DFT results

When adsorbed SiH3Cl on tetragonal WSi2(112) (Si termination, 12.9 O/nm² preadsorbed) (simulation cell of 1.24 nm² in the surface plane) is calculated with RPBE//rev-vdW-DF2 (remark: the same calculation in rev-vdW-DF2 missed its lab check on clean surfaces; the surface itself rearranges; it may split as it lands; may include a further rebuilding of the surface), the ΔE_ads (negative for stable adsorption) is 0.16 eV.
We ran HSE06-D3//r2SCAN+rVV10 on EtSH adsorbed on fluorinated bixbyite Y2O3(111), with 9.3 F per nm² (molecular adsorption, coverage 0.52 nm⁻²) (remark: not checked against measurements; one of several forms of this termination) and found that its binding energy to the surface (negative if bound) is -0.81 eV.
We ran RPBE-D3//r2SCAN+rVV10 on ZnEt2 adsorbed on Ge(111), with one H on each top Ge atom (molecular adsorption, coverage 0.80 nm⁻²) (remark: not checked against measurements) and found that its binding energy to the surface (negative if bound) is -0.44 eV.
When RuCp2 adsorbed on Ru(10-15) precovered with 8.9 CO per nm² (simulation cell of 1.69 nm² in the surface plane) is calculated with RPBE//rev-vdW-DF2 (remark: the same calculation in rev-vdW-DF2 missed its lab check on clean surfaces; an adsorbate's ring lies on the surface, and has nearly left its metal), the ΔE_ads (negative for stable adsorption) is 2.85 eV.
When BH3 adsorbed on Ir(211) precovered with 1.6 acac per nm² (1.82 nm² cell, acac: acetylacetonate) is calculated with optB88-vdW//rev-vdW-DF2 (remark: the same calculation in rev-vdW-DF2 missed its lab check on clean surfaces; a bond is so stretched that an adsorbate may be little more than its pieces; an adsorbed state may be short-lived; the layer has a lower arrangement that the search missed; the search may have missed a lower arrangement of the layer), the ΔE_ads (negative for stable adsorption) is -1.90 eV.
When IrCl(CO)3 adsorbed on Si-terminated IrSi(011) (axes b < a < c) with 7.6 Si per nm² adsorbed beforehand (simulation cell of 1.57 nm² in the surface plane) is calculated with rev-vdW-DF2 (remark: this method missed its lab check on clean surfaces; an adsorbed state may be short-lived; it may split as it lands), the ΔE_ads (negative for stable adsorption) is -2.90 eV and the weakening of adsorption relative to the clean surface (positive if weaker) is 0.06 eV.
We ran RPBE-D3//r2SCAN+rVV10 on adsorbed OH on a bare β-Si3N4 (10-10) surface (molecular adsorption, coverage 0.76 nm⁻²) (remark: not checked against measurements) and found that its binding energy to the surface (negative if bound) is -5.37 eV.
When SiH2Cl2 adsorbed on Si-terminated PtSi(011) (axes b < a < c) precovered with 3.8 CH3 per nm² (simulation cell of 1.58 nm² in the surface plane) is calculated with optB88-vdW//rev-vdW-DF2 (remark: the same calculation in rev-vdW-DF2 missed its lab check on clean surfaces), the ΔE_ads (negative for stable adsorption) is -0.53 eV and the weakening of adsorption relative to the clean surface (positive if weaker) is -0.07 eV.